Computed values

At the r2SCAN+rVV10 level, C14H19NO4 [P-1] shows a C–H nearest-neighbor distance of 1.08 angstrom, an O–N nearest-neighbor distance of 1.25 angstrom, a C–N nearest-neighbor distance of 1.30 angstrom, a C–O nearest-neighbor distance of 1.36 angstrom and a nearest-neighbour C–C distance of 1.38 angstrom.
At the r²SCAN level, Y₃Rh₅B₂ [P4/mbm, tetragonal] shows a Rh–B nearest-neighbor distance of 2.22 angstrom, an Y–B nearest-neighbor distance of 2.85 angstrom and an Y–Rh nearest-neighbor distance of 2.88 angstrom.
At the r2SCAN+rVV10 level, CaSn₄Se₅ [Immm, orthorhombic] shows a Ca–Se nearest-neighbor distance of 2.96 angstrom and a Sn–Se nearest-neighbor distance of 2.99 angstrom.
At the r²SCAN level, La₃Cu₇Si₄ [C2/m, monoclinic] shows a Cu–Si nearest-neighbor distance of 2.42 angstrom, a nearest-neighbour Cu–Cu distance of 2.46 angstrom and a La–Cu nearest-neighbor distance of 3.01 angstrom.
According to r2SCAN+rVV10, CsSrCrS₄ [P2₁/m, monoclinic] has a Cr–S nearest-neighbor distance of 2.10 angstrom, a Sr–S nearest-neighbor distance of 2.98 angstrom and a Cs–S nearest-neighbor distance of 3.46 angstrom.
According to r2SCAN+rVV10, Na₂InNpCl₈ [P1̄, triclinic] has an In–Cl nearest-neighbor distance of 2.46 angstrom, a Np–Cl nearest-neighbor distance of 2.68 angstrom and a Na–Cl nearest-neighbor distance of 2.72 angstrom.
At the r²SCAN level, AuIn₂PuO₈ [C2/m, monoclinic] shows a Pu–O nearest-neighbor distance of 1.82 angstrom, an Au–O nearest-neighbor distance of 1.98 angstrom and an In–O nearest-neighbor distance of 2.12 angstrom.
According to r2SCAN+rVV10, HgZn₂In₂I₆ [P1̄, triclinic] has a Zn–I nearest-neighbor distance of 2.56 angstrom and a Hg–In nearest-neighbor distance of 3.07 angstrom.